With HSE06, we obtain for TaTe2Cl6 in No. 2 a calculated Eg (direct) of 1.27 eV, a calculated E_gap with SO coupling of 1.33 eV and a calculated lowest direct energy gap with spin–orbit effects of 1.33 eV.